At the HSE level, CsNa2InCl6 in R3 (remark: doubtful) shows a hole mass (harmonic mean over directions) of 3.358 m_e.
According to HSE, HfNb2TiC4 in P2/m has a volume of 11.1 Å³/atom.